{"formula": "ordered Hf0.5Zr0.5O2", "sg": "Pc", "case": "complex formed by a W-for-Hf substitution and a Hf monovacancy (WHf–VHf), polar orthorhombic phase, Hf and Zr in alternate (001) planes, charge -3, spin 1/2, about C1 symmetry, nucleus: W with 7 O at 1.82 to 2.32 Å, part of the defect and with the most spin", "xc": "r2SCAN on HSE06 geometries", "remark": "transition-metal guests' couplings missed their lab check; the orbital term is left out, and may be large; the isotropic part lacks core polarization; in a test radical the isotropic part was over 25% off the all-electron value", "axial ¹⁸³W hyperfine coupling b (A∥ = a + 2b) [MHz]": 29.3}